Task: estimate the PBEsol result for Si substituting for As in K2Ca2PAs (space group No. 99) (sublattice concentration 1/4).
Answer: substitution energy 2.84 eV

Task: estimate the BEEF-vdW result for Cu substituting for Zn in Zn-Sn compound ZnSn2 (space group No. 225) (sublattice concentration 1/8).
Answer: substitution energy -0.10 eV

Task: estimate the PET-OMAD-S (machine-learned potential) result for Pb substituting for In (6-fold site) in Pd2In3 (space group P-3m1) (1 in 18).
Answer: substitution energy 0.90 eV

Task: estimate the MS-PBEl result for Sb substituting for S in gallium sulfide GaS (space group No. 166) (sublattice concentration 1/26) (remark: doubtful: it includes the strain energy of another functional's geometry).
Answer: substitution energy 2.48 eV

Task: estimate the vdW-DF result for Cl substituting for S (site 3 of 3) in Hg5ZnS3Se3 (space group P3m1) (1 in 9) (remark: doubtful: it includes the strain energy of another functional's geometry).
Answer: substitution energy 0.03 eV

Task: estimate the vdW-DF2 result for Mn substituting for Ni (site 2 of 7) in PtNi7Ge5Si3 (space group No. 6) (sublattice concentration 1/14) (remark: doubtful: it includes the strain energy of another functional's geometry).
Answer: substitution energy 0.27 eV

Task: estimate the r2SCAN result for Cd substituting for Sc in Sc-W-Rh compound Sc2WRh9 (space group No. 123) (sublattice concentration 1/8).
Answer: substitution energy 2.63 eV

Q: What does HSE06 give for Ti substituting for Ca (11-fold site) in calcium gold germanide Ca2AuGe2 (space group No. 12) (sublattice concentration 1/12)?
A: The substitution energy is 1.73 eV.

Q: What does SCAN+rVV10 give for Ti substituting for Hf (14-fold site) in Hf-Pt compound Hf2Pt (space group No. 227) (sublattice concentration 1/16) (remark: doubtful: it includes the strain energy of another functional's geometry)?
A: The substitution energy is 0.13 eV.

Q: What does optB88-vdW give for Ag substituting for Zn (site 1 of 2) in strontium zinc arsenide Sr2Zn2As3 (space group No. 12) (sublattice concentration 1/12) (remark: doubtful: it includes the strain energy of another functional's geometry)?
A: The substitution energy is 0.61 eV.

Task: estimate the optB86b-vdW result for Cd substituting for Ni in B2 NiAl (sublattice concentration 1/16) (remark: doubtful: it includes the strain energy of another functional's geometry).
Answer: substitution energy 2.59 eV

Q: What does SOGGA give for In substituting for Mg in Ca-Mg-Ga compound CaMgGa2 (space group No. 225) (sublattice concentration 1/8)?
A: The substitution energy is 0.30 eV.

Task: estimate the mBEEF result for Cd substituting for Mg (14-fold site) in Mg3La4Ge (space group P4/mmm) (1 in 12) (remark: doubtful: it includes the strain energy of another functional's geometry).
Answer: substitution energy -0.54 eV

Q: What does PBEsol give for P substituting for O (site 1 of 5) in beta-MgMoO4 (space group C2/m) (1 in 32)?
A: The substitution energy is 7.34 eV.

Task: estimate the r2SCAN result for Cd substituting for Zn in Ba-Ir-Zn-In compound BaIrZnIn (space group No. 160) (sublattice concentration 1/8).
Answer: substitution energy 0.47 eV

Q: What does HSE06 give for As substituting for Ge (site 4 of 5) in tin germanide SnGe5 (space group No. 186) (sublattice concentration 1/40) (remark: doubtful: it includes the strain energy of another functional's geometry)?
A: The substitution energy is 0.38 eV.

Task: estimate the r2SCAN result for Ga substituting for Ge in Cr3GeC (space group No. 63) (sublattice concentration 1/6) (remark: doubtful: the cell isn't fully relaxed).
Answer: substitution energy -0.20 eV

Q: What does PET-OMat-S (machine-learned potential) give for Mn substituting for Cr in Zr3CrAl2C2 (space group P3m1) (1 in 4)?
A: The substitution energy is -0.07 eV.

Task: estimate the SevenNet-l3i5 (machine-learned potential) result for N substituting for O (site 2 of 4) in CaTiGe2O7 (space group No. 5) (sublattice concentration 1/21).
Answer: substitution energy 4.68 eV

Q: What does LDA give for Br substituting for Se in Sn4SeTe3 (space group Cmmm) (1 in 4) (remark: doubtful: it includes the strain energy of another functional's geometry)?
A: The substitution energy is -0.13 eV.

Q: What does SevenNet-0 (machine-learned potential) give for Ru substituting for Ir in titanium iridium silicide Ti3Ir2Si3 (space group No. 63) (sublattice concentration 1/12)?
A: The substitution energy is 0.35 eV.

Q: What does PBEsol give for Te substituting for Se (site 1 of 4) in Pb7S3Se4 (space group No. 8) (sublattice concentration 1/12)?
A: The substitution energy is 0.48 eV.

Task: estimate the r2SCAN-L result for Au substituting for Nb in A15 Nb3Sn (space group Pm-3n) (1 in 24) (remark: doubtful: it includes the strain energy of another functional's geometry).
Answer: substitution energy 0.08 eV

Task: estimate the MACE-MPA-0 (machine-learned potential) result for Cd substituting for Mo in Mo3Ir (space group Pm-3n) (1 in 24).
Answer: substitution energy 1.40 eV

Task: estimate the r2SCAN+SOC result for Bi substituting for Si (next to 5 Ir and 4 Ta) in tantalum iridium silicide TaIrSi (space group No. 11) (sublattice concentration 1/12) (remark: doubtful: it includes the strain energy of another functional's geometry).
Answer: substitution energy 4.97 eV

Task: estimate the HSE06 result for Hf substituting for Sn in stannite-type Cu2HgSnSe4 (sublattice concentration 1/4).
Answer: substitution energy -2.18 eV

Q: What does LDA give for Ge substituting for Ga in a sheet of GaBNP (sublattice concentration 1/8) (remark: doubtful: it includes the strain energy of another functional's geometry)?
A: The substitution energy is 1.41 eV.

Q: What does PBEsol give for Cd substituting for Ga (site 1 of 3) in La-Ga-Sn compound La4Ga3Sn (space group No. 25) (sublattice concentration 1/12)?
A: The substitution energy is 0.91 eV.

Task: estimate the PET-OMat-S (machine-learned potential) result for Cd substituting for In (next to 3 As and 1 P) in In2Ga3PAs4 (space group No. 8) (sublattice concentration 1/6).
Answer: substitution energy 0.48 eV

Q: What does MS1 give for La substituting for Ba (11-fold site) in Ba2SrIn (space group P1) (1 in 16) (remark: doubtful: it includes the strain energy of another functional's geometry)?
A: The substitution energy is 0.33 eV.

Task: estimate the LDA result for Cd substituting for Ga in a sheet of BiSb2GaSe6 (sublattice concentration 1/4) (remark: doubtful: it includes the strain energy of another functional's geometry).
Answer: substitution energy 0.11 eV

Task: estimate the MACE-MPA-0 (machine-learned potential) result for C substituting for O (site 2 of 2) in NaBaTa2O6 (space group C2/m) (1 in 18).
Answer: substitution energy 5.65 eV